According to r2SCAN+rVV10, the reaction Hf(NEtMe)4 → C12H31HfN4* + H* (by C-H scission; Hf(NEtMe)4 = tetrakis(ethylmethylamido)hafnium) at a full inhibitor layer of butanal (bound by butanal → C4H7O* + ½ H2; 3.8 per nm²), less one molecule per cell, on bare Ru(0001) (1.57 nm² cell) (remark: the inhibitors move aside, over an unknown barrier) has a Bader net atomic charge of the reacting Ru at the saddle point of -0.01 e, a Bader net atomic charge of the reacting C at the saddle point of 0.55 e and a Bader net atomic charge of the reacting H at the saddle point of -0.13 e.